DFT results

We ran r2SCAN+rVV10 on a gain peak (mostly the O-H stretch of weakly hydrogen-bonded OH bonded to Si) in the infrared difference spectrum (after less before, reacting groups only, field normal to the surface, 20 cm-1 line width) of the step O-HfI3* + H → O-HfI2* + HI (earlier: HfI4 binds at O-H and loses I as HI) on α-cristobalite SiO$_2$(101) with a single-silanol density of 4.9 nm⁻² (slab model with a cell area of 1.6 nm²) (remark: not checked against measurements; the product may have lower forms) and found that its increase in I$_{IR}$ per cell, reported as one line of the same peak amplitude is 160 km/mol.
When a gain peak (mostly the antisymmetric C-H stretch of CH3 bonded to Si) in the infrared difference spectrum (after less before, reacting groups only, field normal to the surface, 20 cm-1 line width) of the step SiH3CH3(g) → SiH2CH3* + H* (at two bonded surface atoms (bare Si and bare Si)) on Si(110) covered with hydrogen except at the reacting site (slab model with a cell area of 1.3 nm²) is calculated with r2SCAN+rVV10 (remark: not checked against measurements; the product may have lower forms), the increase in I$_{IR}$ per cell, reported as one line of the same peak amplitude is 2.4 km/mol.
We ran r2SCAN+rVV10 on a gain peak (mostly the umbrella of CH3 bonded to three Mo) in the infrared difference spectrum (after less before, reacting groups only, field normal to the surface, 20 cm-1 line width) of the step AlMe3 → AlMe2* + Me* on bare (110)-oriented Mo (slab model with a cell area of 1.1 nm²) (remark: not checked against measurements; the product may have lower forms) and found that its increase in I$_{IR}$ per cell, reported as one line of the same peak amplitude is 12 km/mol.
When a gain peak (mostly the bend of OH bonded to three Al; the 3rd highest in wavenumber of 3 such) in the infrared difference spectrum (after less before, reacting groups only, field normal to the surface, 20 cm-1 line width) of the step O-H* + HfCl4 → O-HfCl3* + HCl on hydroxylated α-Al2O3(1-102), with 4.1 terminal OH and 4.1 bridging OH per nm² (1.2 nm² cell) is calculated with r2SCAN+rVV10 (remark: not checked against measurements; the product may have lower forms), the increase in I$_{IR}$ per cell, reported as one line of the same peak amplitude is 4.5 km/mol.
When a gain peak (mostly the C-H stretch of CH3 bonded to N; the higher in wavenumber of 2 such) in the infrared difference spectrum (after less before, reacting groups only, field normal to the surface, 20 cm-1 line width) of the step SiMe3(NMe2) → SiMe3* + NMe2* on Ru(0001)-(2×2)-O (hcp hollow, 1/4 ML) (slab model with a cell area of 1.0 nm²) is calculated with r2SCAN+rVV10 (remark: not checked against measurements; the product may have lower forms), the increase in I$_{IR}$ per cell, reported as one line of the same peak amplitude is 17 km/mol.
When a gain peak (mostly the O-H stretch of weakly hydrogen-bonded OH bonded to two Hf) in the infrared difference spectrum (after less before, reacting groups only, field normal to the surface, 20 cm-1 line width) of the step O-H* + MoO2Cl2 → O-MoO2Cl* + HCl on hydroxylated m-HfO$_2$(001) with 7.6 bridging OH/nm² (slab model with a cell area of 1.1 nm²) is calculated with r2SCAN+rVV10 (remark: not checked against measurements; the product may have lower forms), the increase in I$_{IR}$ per cell, reported as one line of the same peak amplitude is 36 km/mol.
When a gain peak (mostly the O-H stretch of weakly hydrogen-bonded OH bonded to Ga) in the infrared difference spectrum (after less before, reacting groups only, field normal to the surface, 20 cm-1 line width) of the step O-HfCl3* + H2O → O-HfCl2(OH)* + HCl (earlier: HfCl4 binds at O-H and loses Cl as HCl) on a-InGaZnO$_4$ (6.9 OH/nm²) (slab model with a cell area of 1.2 nm²) is calculated with r2SCAN+rVV10 (remark: not checked against measurements; one small patch, and a learned potential made the glass; other bonds also changed, which the equation doesn't show; the product may have lower forms), the increase in I$_{IR}$ per cell, reported as one line of the same peak amplitude is 22 km/mol.
We ran r2SCAN+rVV10 on a gain peak (mostly the symmetric C-H stretch of CH3 bonded to C) in the infrared difference spectrum (after less before, reacting groups only, field normal to the surface, 20 cm-1 line width) of the step Ru(EtCp)2 → C14H17Ru* + H* (Ru(EtCp)2 dissociates at a C-H bond of an ethyl's CH3) on Ir(111), with a quarter layer of O in fcc hollows (2×2) (1.0 nm² cell) (remark: not checked against measurements; the product may have lower forms) and found that its increase in I$_{IR}$ per cell, reported as one line of the same peak amplitude is 1.6 km/mol.